Computed values

Formula  Symmetry  Case  Functional  Remark  Result  experiment
Ba2Bi2O7  Imma  -  r²SCAN  -  formation energy per atom -1.83 eV atom⁻¹  -
Lu3 S8 Sc1  P1, no. 1  keeping the YLu₃S₈ lattice  PBEsol  without LO-TO splitting  highest-frequency Γ mode without LO–TO splitting 493 1/cm  -
Ir5 V1  Cmmm, no. 65  -  PBEsol  -  bulk modulus B0 363 GPa  -
LiICl2  R-3m  -  rMS-RPBEl  doubtful: it relaxed to a cell whose proportions differ from the given one's by over 8%  directionally averaged hole effective mass (harmonic mean) 4.936 m_e  -
LiVO3  Cm  -  PBEsol  -  static k value 5.4  LiVO3 (C2/c): static permittivity = 20 (single crystal, along Z)
CdZn3Te4  Pmm2  -  sX-LDA  -  calculated energy band gap 1.70 eV  -
Al1 Br2  C2/m, no. 12  keeping the GaBr₂ lattice  DD-RSH-CAM  -  calculated minimum direct energy gap 6.026 eV  -
Li1 Nb1 Os1 Sn1  F-43m, no. 216  -  N12  -  lowest optical phonon frequency at Γ (imaginary shown as negative) 181.1 1/cm; one-third of the trace of the high-frequency dielectric tensor 25.26; orientationally averaged refractive index in the long-wavelength limit 5.026; birefringence (ne − no) 0.000  -